Computed values

* Sr2CaPd9 (R-3m): DFT-r2SCAN V/N 19.0 Å³ per atom
* Li2V6O13 (No. 12): r2SCAN+U CIELAB lightness L* 48, a* 5, CIE 1976 b* coordinate 3, CIE 1976 a,b chroma 6